Pd on Al's site in wurtzite AlN (P63mc) (charge -2, spin 1/2, about Cs symmetry, nucleus: N with 4 Al at 1.89 to 1.91 Å, 3.15 Å from the atom with the most spin) was studied in r2SCAN on HSE06 geometries, where its ¹⁴N nuclear quadrupole coupling constant equals -0.09 MHz and its spin-up minus spin-down electron count in the atom's Voronoi cell equals 0.028 electrons.